Rb2ZrAs2S6 (P-3)
functional: r2SCAN+rVV10 shifted to the HSE06 gap
n(0): 2.46
high-frequency relative permittivity: 6.03
optical constant n at 589 nm: 2.79
birefringence Δn at long wavelengths: 0.375
birefringence at 589 nm: 0.642
threshold energy for direct absorption of 1 per micrometer: 2.54 eV

BaSn2Te3 (C2/c)
functional: r2SCAN+rVV10 shifted to the HSE06 gap
n(0): 3.76
high-frequency relative permittivity: 14.1
optical constant n at 589 nm: 4.96
birefringence Δn at long wavelengths: 0.301
birefringence at 589 nm: 1.452
threshold energy for direct absorption of 1 per micrometer: 1.39 eV

SrMnCr2O8 (P-3m1)
functional: r2SCAN+U shifted to the HSE06 gap
n(0): 2.14
high-frequency relative permittivity: 4.58
optical constant n at 589 nm: 2.31
birefringence Δn at long wavelengths: 0.060
birefringence at 589 nm: 0.113
threshold energy for direct absorption of 1 per micrometer: 2.70 eV

PbCo3(CO3)4 (R32)
functional: r2SCAN+U shifted to the HSE06 gap
n(0): 1.84
high-frequency relative permittivity: 3.39
optical constant n at 589 nm: 1.87
birefringence Δn at long wavelengths: 0.204
birefringence at 589 nm: 0.218
Abbe number: 38

CrP3O9 (C2/c)
functional: r2SCAN+U shifted to the HSE06 gap
n(0): 1.63
high-frequency relative permittivity: 2.67
optical constant n at 589 nm: 1.65
birefringence Δn at long wavelengths: 0.031
birefringence at 589 nm: 0.033
Abbe number: 60

Cs2LiLuAs2 (Ibam)
functional: r2SCAN+rVV10 shifted to the HSE06 gap
n(0): 2.48
high-frequency relative permittivity: 6.16
optical constant n at 589 nm: 2.84
birefringence Δn at long wavelengths: 0.128
birefringence at 589 nm: 0.233
threshold energy for direct absorption of 1 per micrometer: 2.37 eV

Bi3FeO7 (P21)
functional: r2SCAN+U shifted to the HSE06 gap
n(0): 2.56
high-frequency relative permittivity: 6.58
optical constant n at 589 nm: 2.73
birefringence Δn at long wavelengths: 0.120
birefringence at 589 nm: 0.225
threshold energy for direct absorption of 1 per micrometer: 1.69 eV

RbPbBr3 (Cmcm)
functional: r2SCAN shifted to the HSE06 gap with spin–orbit coupling
n(0): 2.05
high-frequency relative permittivity: 4.21
optical constant n at 589 nm: 2.18
birefringence Δn at long wavelengths: 0.079
birefringence at 589 nm: 0.136
Abbe number: 9.5